First-principles data

A (100) slab of orthorhombic WRh3 intermetallic (space group Pmmn, No. 59) (8.6 Å thick film) was studied in r²SCAN, where its surface energy equals 2.63 J/m2.

A (100) slab of tetragonal Ba2TiSe4 (barium titanium selenide) (space group I4/mmm, No. 139) (9.8 Å thick film) was studied in r2SCAN+SOC (remark: doubtful: it includes the strain energy of another functional's geometry), where its surface energy equals 0.40 J/m2.